trigonal NbMoS3Se in P3m1, No. 156 by rev-vdW-DF2 -> cell volume per atom 19.6 Å3/atom